First-principles data

Task: estimate the optB88-vdW result for a TlPS3(110) slab (Immm) (20.5 Å thick layer).
Answer: E_vac − E_CBM 4.03 eV

Task: estimate the HSE06 result for Y3RhAl3Sn2 (P-62m).
Answer: calculated energy band gap 0.00 eV